antiferrodistortive SrTiO3, complex formed by a missing oxygen atom and a missing strontium atom, charge +1, spin 1/2, on the O site with 4 Sr and 2 Ti at a mean 2.49 Å, about C1 symmetry / DD-PBE0 on HSE06 geometries (remark: this charge is never the stable one; some of the distortion may be the host's own) / N↑ − N↓ summed over all O atoms 1.06 electrons / N↑ − N↓ summed over all Sr atoms -0.01 electrons / N↑ − N↓ summed over all Ti atoms -0.06 electrons
reaction Ru(EtCp)(dmpd)* + H* → Ru(EtCp)* + Hdmpd* on Ru(0001), Hdmpd: 2,4-dimethyl-1,3-pentadiene, dmpd: 2,4-dimethylpentadienyl / harmonic transition-state theory on optB88-vdW//rev-vdW-DF2 (remark: the same calculation in rev-vdW-DF2 missed its lab check on barriers; an adsorbed state has a lower form, perhaps behind a barrier; the path may rise further; only an estimate, as no saddle converged) / base-10 logarithm of the per-site forward rate constant in s⁻¹ at 200 °C and unit coverages 1.3 / base-10 logarithm of the per-site forward rate constant in s⁻¹ at 300 °C and unit coverages 3.2 / base-10 logarithm of the per-site forward rate constant in s⁻¹ at 400 °C and unit coverages 4.5
In-Ga-Zn oxide (amorphous, 3:1:2 metal atomic ratio), In atom (with a share of the trapped electrons; neighbours O at 2.09, 2.23 and 2.27 Å; nearest metal In at 2.90 Å; 3.72 Å from the defect) at interstitial H (charge -1; as a hydroxyl; nearest metals Zn at 2.3 Å, Ga at 2.4 Å, Zn at 2.7 Å, In at 2.8 Å and Ga at 2.8 Å) / DFT (r2SCAN) (remark: such values missed their lab check, which had only other elements; a learned potential made the glass; it may ionize in a larger cell; metals trap two of the electrons, and in HSE06 such forms are almost never as stable as charge +1; includes a lasting rearrangement of the glass) / quadrupole coupling constant C_Q of ¹¹⁵In -284 MHz / EFG tensor asymmetry 0.40
Si3N4, PKA on the N sublattice, β-Si3N4 structure, on a threefold axis, bonded to 3 Si, 182-atom cell at 0 K, kicked along [-0.01 0.26 -0.26 -1], 64° from pointing at a bonded neighbour, on a line that passes 1.5 Å from the N atom 2.4 Å ahead, one trajectory after a recoil of 17.2 eV / r2SCAN molecular dynamics / time of maximum E_pot 43.2 fs / distance between the recoiling atom and its original site at the time of maximum PE 2.74 Å / minimum N–N distance reached in the cell 1.46 Å / minimum N–Si pair separation r_min attained in the simulation box 1.50 Å / minimum Si–Si distance reached in the cell 2.41 Å
loss of one H atom from adsorbed CNH to the Co(0001) surface, leaving CN* and H* / optB88-vdW//rev-vdW-DF2 (remark: not checked against measurements) / energy change of the surface reaction, each species adsorbed on its own -0.37 eV
zinc-blende BAs, zirconium substitutional on boron, charge +1, Zr relaxed off the site, no free-carrier scattering, 1e20 defects/cm³ / HSE06 (partly with r2SCAN force constants) + T-matrix and Boltzmann transport (remark: the same calculation in r2SCAN missed its lab check on dopants that give free carriers; from a small supercell, whose images affect the defect strongly) / LTC at room temperature with a 20 nm boundary MFP 15.5 W m⁻¹ K⁻¹ / LTC at room temperature with a 100 nm boundary MFP 32.3 W m⁻¹ K⁻¹ / LTC at room temperature with a 1000 nm boundary MFP 52.4 W m⁻¹ K⁻¹
In2O3 (Ia-3) doped with aluminum to 9.5×10²⁰ cm⁻³ (3.12% of the indium sites), periodic array of neutral dopants, site beside 6 O, at the undoped r2SCAN lattice, site symmetry -3, no spin-orbit coupling / LAK on r2SCAN geometries (remark: not checked against measurements; another form is close in energy, and other methods may prefer it) / ratio of free-carrier concentration in the host bands to dopant concentration 0.00
Si2N2O (space group Cmc21), germanium substitutional on silicon, charge -1, spin 1/2, about C1 symmetry, nucleus: Si with 1 O at 1.64 Å and 3 N at 1.67 to 1.73 Å, 3.01 Å from the atom with the most spin / hybrid DFT (HSE06) (remark: this charge is never the stable one) / Voronoi spin population of the atom 0.008 electrons / s-orbital spin population in the atom's PAW sphere -0.001 electrons / net p-electron spin within the atom's projector augmented-wave sphere 0.001 electrons / integrated d spin density inside the atomic PAW sphere 0.003 electrons
Si3Ge (P-4m2) with B on 4.17% of the Si sites (1.5×10²¹ cm⁻³), ordered alloy, periodic array of neutral dopants, site beside 4 Si, at the undoped r2SCAN lattice, site symmetry -42m, no spin-orbit coupling / HSE06 on r2SCAN geometries (remark: not checked against measurements; another form is close in energy, and other methods may prefer it) / doped-to-undoped band velocity ratio at the Fermi surface, corrected for supercell band folding 1 / unfolded spectral weight at the Fermi wave vector k_F 99 % / B character of the band at the Fermi surface 3.3 % / pre-doping band weight on the replaced atom at E_F 2.7 %
low-density a-InGaZnO4 model with ρ = 4.75 g·cm⁻³, O atom (bonded to 2 In and 1 Ga; 3.44 Å from the defect) at interstitial H (charge -1; as a hydroxyl; nearest metals Zn at 2.5 Å, In at 2.8 Å, Ga at 2.9 Å, In at 2.9 Å and Ga at 3.5 Å) / LAK on r2SCAN geometries (remark: such values missed their lab check; a learned potential made the glass; it may ionize in a larger cell; metals trap two of the electrons, and in HSE06 such forms are almost never as stable as charge +1; includes a lasting rearrangement of the glass) / electric quadrupole coupling constant C_Q of the O-17 nucleus 3.97 MHz
HI adsorbed on bare NiAl(110), coverage 1.08 per nm², intact / rev-vdW-DF2 (remark: at best metastable, as a reacted form is lower in r2SCAN+rVV10) / shortest interfacial H-Ni bond, adsorbate H to substrate Ni 1.83 Å
H2 on the rutile SnO2(110) facet, hydroxylated with 4.7 terminal and 4.7 bridging OH per nm², coverage 0.78 per nm², intact / HSE06-D3//r2SCAN+rVV10 (remark: not checked against measurements; depends on the slab's thickness) / E_ad (negative values indicate attraction to the surface) -0.09 eV
gas-phase dissociation InMe3(PH3)⁺ → InMe2(PH3)⁺ + CH3 / ωB97M-V//ωB97X-D3(BJ) (remark: not checked against measurements) / 0 K dissociation energy 0.43 eV
near-interface H interstitial in Si3N4/Si(001), 8.5 Å into the Si from interface 1, bonded to 2 Si at charge +1, bonded to 1 Si at charge -1 / hybrid DFT (HSE06) (remark: one site in one model; this method missed its lab check) / defect effective U parameter centered on charge state 0 -0.21 eV
O* on Si-terminated CoSi2(111) with SiCl* preadsorbed at a coverage of 5.4 nm⁻², 1.12 nm² cell / rev-vdW-DF2 / nearest-neighbour O_ads–Si_surf distance 1.61 Å / nearest-neighbour O_ads–Co_surf distance 2.01 Å
Ir(C2H4)* → Ir* + C2H4* on Ir(111) with 3.9 preadsorbed I atoms per nm², 1.03 nm² cell / harmonic transition-state theory on r2SCAN+rVV10//rev-vdW-DF2 (remark: the same calculation in rev-vdW-DF2 missed its lab check on clean surfaces' barriers; DFT didn't follow the whole path) / decadic logarithm of the forward rate coefficient in s⁻¹ at 200 °C -1.0 / decadic logarithm of the forward rate coefficient in s⁻¹ at 300 °C 1.3 / decadic logarithm of the forward rate coefficient in s⁻¹ at 400 °C 2.9 / log10 of the reverse reaction rate per site in s⁻¹ at unit coverages and 300 °C 7.1